Calculated properties

LAK on r²SCAN geometries run on InGaZnO4 (amorphous, quench rate = 270 K/ps), H atom (neighbours Ga at 1.60 Å (which has 3 O); nearest O at 2.54 and 2.55 Å) at an O vacancy holding one H (charge +1; as H on metal; the missing O was bonded to 2 In and 2 Ga; nearest metals Ga at 1.9 Å, In at 2.2 Å, Ga at 2.6 Å, In at 2.8 Å and In at 3.5 Å) (remark: such values missed their lab check, which had only other elements; a learned potential made the glass) finished: ²H QCC (C_Q) = 0.068 MHz, asymmetry parameter η of the electric field gradient tensor = 0.12